Simulation summary

HSE06 (partly with r2SCAN force constants) + T-matrix and Boltzmann transport gives C on Mg's site in MgO (space group Fm-3m) (charge -2, 2 unpaired electrons, C relaxed off the site, like an interstitial beside a vacancy, no free-carrier scattering) (remark: the same calculation in r2SCAN missed its lab check on dopants that give free carriers; the defect's scattering is probably a little low; leaves out scattering by the defect's spin or reorientation) a κ_lat(300 K) at a defect concentration of 1×10¹⁷ cm⁻³ of 54.8 W/(m·K), a lattice thermal conductivity at 300 K for a defect concentration of 1 × 10¹⁸ cm⁻³ of 54.4 W/(m·K), a κ_ph (T = 300 K, n_def = 1 × 10¹⁹ cm⁻³) of 50.6 W/(m·K), a 300 K lattice thermal conductivity at a defect density of 1E20 cm-3 of 32.9 W/(m·K) and a 300 K lattice thermal conductivity at a defect density of 1E21 cm-3 of 12.0 W/(m·K).
r2SCAN molecular dynamics predicts that a recoiling Ge atom in ordered Si₀.₅Ge₀.₅ (space group No. 216) (bonded to 4 Si, 144-atom cell at 0 K, kicked along [0.75 0.4 1], 54° from pointing at a bonded neighbour, on a line that passes 1.3 Å from the Ge atom 3.7 Å ahead, one trajectory after a recoil of 24.8 eV) has a recoil atom displacement after 59.01 fs of 3.72 Å, a recoil atom displacement after 88.58 fs of 4.99 Å, a recoil atom displacement after 132.72 fs of 5.93 Å, a recoil atom displacement after 199.98 fs of 6.15 Å, a recoil atom displacement after 295.57 fs of 6.38 Å and a recoil atom displacement after 444.6 fs of 6.90 Å.
ωB97M-V//PBE0-D3(BJ) predicts that the gas-phase reaction Ta(NMe2)2 → Ta(NMe2) + NMe2 (remark: not checked against measurements) has a bond dissociation enthalpy at 298 K of 388.5 kJ/mol, a Gibbs free energy of reaction at 298 K and 1 bar of 333 kJ/mol, a Gibbs free energy of reaction at 500 K and 1 bar of 295 kJ/mol and a Gibbs free energy of reaction at 700 K and 1 bar of 256 kJ/mol.
RPBE//rev-vdW-DF2 predicts that the reaction H2O* + F* → HF* + OH* on Ir(211) (remark: the saddle is mainly another motion than the bond's breaking) has an E_TS − E_IS, with the reactants adsorbed separately as the initial state of 0.39 eV.
r2SCAN gives a nearest-neighbor P_Si–Mg_Si pair in β-Si₃N₄ (charge -1) (remark: such values missed their lab check) a silicon 2p initial-state core-level shift (CLS) in binding energy with respect to the pristine crystal, for the one atom with the lower value among 2 inequivalent types 4.4 Å from the center of the defect of -1.10 eV and an initial-state Si 2p core-level shift (CLS, binding-energy scale) from pristine bulk for one atom in the shell 4.4 Å from the defect center, higher in value of the shell's 2 site classes of -0.15 eV.
harmonic transition-state theory on r2SCAN+rVV10//rev-vdW-DF2 gives the reaction Al(Me-amd)(C2H5)2* → Al(Me-amd)(C2H5)* + C2H5* on Al/Ir-terminated IrAl(110) (Me-amd: N,N'-dimethylacetamidinate) (remark: the same calculation in rev-vdW-DF2 missed its lab check on barriers) a 200 °C forward rate constant, log10(k/s⁻¹) of 12.7, a 300 °C forward rate constant, log10(k/s⁻¹) of 12.7, a 400 °C forward rate constant, log10(k/s⁻¹) of 12.8, a log10 of the backward rate constant in site⁻¹ s⁻¹ at 300 °C and unit coverages of 7.1 and a log10 of the reactive uptake coefficient per gas-surface collision at T = 300 °C of 0.0.
rev-vdW-DF2 gives CHCHCHCHCH* + O* → CHCHCHCHC* + OH* on Ru(0001) (remark: this method missed its lab check) an E_TS − E_IS, with the reactants adsorbed separately as the initial state of 1.39 eV.
LC-ωPBE-D3(BJ)/SMD//B3LYP-D4 with no outer waters gives the aqueous conversion of [Sr(H2PO4)(H2O)7]⁺ (square antiprismatic, singlet, ligand bound by 1 phosphoryl O, protonated at phosphoryl O ×2) to [Sr(H2PO4)(H2O)8]⁺ (tricapped trigonal prismatic, singlet, ligand bound by 1 phosphoryl OH, protonated at coordinated phosphoryl O and phosphoryl O) (balanced by liquid water; ligand, in any protonation state: phosphate) (remark: not checked against measurements) a standard free energy change ΔG° at 25 °C of 27.7 kJ/mol.